Task: estimate the PET-OMAD-S (machine-learned potential) result for ScHf2Zr2 [C2/m].
Answer: G_Hill 28.11 GPa, polycrystalline Young's modulus (Hill) 76.19 GPa, maximum zone-centre vibrational frequency of the computational cell 200.1 cm-1, enthalpy of mixing ΔH_mix from the I4/m end members ScZr4 and ScHf4 -1.831 meV atom⁻¹, Hill-averaged Poisson ratio 0.355 and longitudinal sound velocity vl (polycrystalline) 3.760 km s⁻¹

Task: estimate the PBEsol result for TlHSnF6 [P1].
Answer: G_Hill 4.02 GPa, polycrystalline Young's modulus (Hill) 10.33 GPa, Hill-averaged Poisson ratio 0.283, longitudinal sound velocity vl (polycrystalline) 1.667 km s⁻¹ and aggregate shear-wave velocity VS 0.916 km s⁻¹

Task: estimate the PET-OMAD-S (machine-learned potential) result for HfTe2 [P-3m1].
Answer: G_Hill 20.31 GPa, polycrystalline Young's modulus (Hill) 48.81 GPa, C11 73.09 GPa, C12 14.58 GPa, C13 12.21 GPa and C33 35.60 GPa

Task: estimate the MACE-MPA-0 (machine-learned potential) result for RhIn2 [Cmc2_1].
Answer: G_Hill 19.44 GPa, polycrystalline Young's modulus (Hill) 53.55 GPa, Hill-averaged Poisson ratio 0.377, longitudinal sound velocity vl (polycrystalline) 3.505 km s⁻¹, aggregate shear-wave velocity VS 1.556 km s⁻¹ and θD^el 184.0 K